First-principles data

* W3TaSe8 [P-6m2]: rev-vdW-DF2 density of states within about 0.4 eV of the Fermi level 0.233 states/eV per atom
* Ca3BPO3 [P6_3/mmc], Ni_B center, 1 of 6 replaced: DSH computed widest gap near the Fermi level 2.654 eV, computed gap between filled and empty levels 0.000 eV, net spin moment of the cell 3 μB, largest spin moment on one atom 1.763 μB
* Al2GaInB2Sb6 [C2]: DFT-HSE06 (remark: doubtful: it includes the strain energy of another functional's geometry) energy of mixing from InAlBSb3 and GaAlBSb3 in the Imm2 structure 4.309 meV/atom
* (0 0 1) GaY2Te surface [Cmcm], 10.3 Å thick: DFT-HSE06 work function 3.0 eV
* (1 0 0) Hg2CdSSe2 surface [Cmc2_1], 6.4 Å thick: DFT-HSE06 electron affinity 4.1 eV
* GaZn3La4 [R-3m]: DFT-HSE06 volume 27 Å³ per atom
* hexagonal LaBr3 [P63/m], O substituting for Br, 16.7% O: DD-RSH-CAM (remark: doubtful: a hybrid seldom loses a moment, so this one has probably kept a false state from its start) computed widest gap near the Fermi level 3.747 eV, computed gap between filled and empty levels 0.000 eV, net spin moment of the cell 0.000 μB, largest spin moment on one atom 0.000 μB [experiment: undoped LaBr3 (P63/m): band gap 5.3 eV]
* (1 1 0) Pd5Sc4Ca surface [P4/mmm], 9.4 Å thick: HSE12s (remark: doubtful: it includes the strain energy of another functional's geometry) surface energy 1.1 J/m²